Simulation summary

RPBE on r²SCAN geometries predicts that gallium on a nickel site at an antiphase domain boundary lying on (112) in Ni-Al compound NiAl (space group Pm-3m) (R = 1/2[11-1]) (remark: not checked against measurements) has a segregation energy (on the site nearest the fault plane, negative if bound) of -0.872 eV.
PBEsol on r²SCAN geometries gives B on Al's site at the I1 stacking fault on (0001) in AlN (space group P63mc) (charge 0) (remark: not checked against measurements) a segregation energy (on the site nearest the fault plane, negative if bound) of 0.067 eV and a segregation energy (on the lowest site near the fault, negative if bound) of -0.003 eV.